formula  case  theory  remark  result
Ni_4 on clean RuO2(110)  most favorable adsorption geometry found, cluster unreacted with the surface  RPBE  the same calculation in r2SCAN+rVV10 missed its lab check; rests on an intact structure that is metastable against reacting with the surface; the slab's magnetism may be an artefact  dissociation energy for loss of one atom as an isolated adatom 1.03 eV; E_2 + E_2 − EN (adsorbed clusters, N the total number of atoms) 1.46 eV
clean m-WO3(001) surface with an adsorbed Ru_3 cluster  most favorable adsorption geometry found, cluster unreacted with the surface  r²SCAN+rVV10  this method missed its lab check; an atom lies within the surface; may include a change of the surface itself  dissociation energy for loss of one atom as an isolated adatom 0.63 eV
Nb_5 on clean ZrN(100)  most favorable adsorption geometry found, cluster unreacted with the surface  RPBE  the same calculation in r2SCAN+rVV10 missed its lab check; the program warned about an electronic state  dissociation energy for loss of one atom as an isolated adatom 1.22 eV
In_6 on clean GaAs(110)  most favorable adsorption geometry found, cluster unreacted with the surface  DFT (PBEsol)  the same calculation in r2SCAN+rVV10 missed its lab check; a larger cell may hold a lower, longer shape; the program warned about an electronic state; the flat form isn't level  dissociation energy for loss of one atom as an isolated adatom 0.67 eV